{"formula": "amorphous InGaZnO4 with an amorphous SiO2 overlayer", "case": "Ga atom (bonded to 4 O at 1.81 to 1.90 Å; 4.0 Å from the defect's centre; 3.0 Å into the amorphous InGaZnO4 from the interface) at an O vacancy with added H (charge +3; 3.0 Å into the amorphous InGaZnO4 from the interface) in a stack", "xc": "PBEsol ΔSCF on HSE06 geometries", "remark": "atoms' shifts narrowly missed their lab check; one small model of the interface; includes a wider rearrangement of the stack; an unsure alignment; atoms move off their sites; the passivant doesn't stay bonded at the defect", "Ga 2p CLS vs. mean BE inside defect-free a-InGaZnO4 [eV]": -0.05, "Ga 2p ΔBE (initial-state part, ref. mean BE inside a-InGaZnO4 without the defect) [eV]": -0.01, "core-hole relaxation contribution to the Ga 2p chemical shift vs. the defect-free a-InGaZnO4 interior average [eV]": -0.04}
{"formula": "a-Ga-Zn-O (cation ratio Ga:Zn = 1:1)", "case": "Ga atom (neighbours O at 1.81, 1.91, 1.92, 2.02 and 2.02 Å; nearest metal Zn at 2.82 Å), non-defective cell, melt-quench realization 3", "xc": "HSE06 ΔSCF on r2SCAN geometries", "remark": "not checked against measurements; a learned potential made the glass", "ΔE_B(Ga 2p) with respect to the pristine-film Ga average [eV]": -0.11}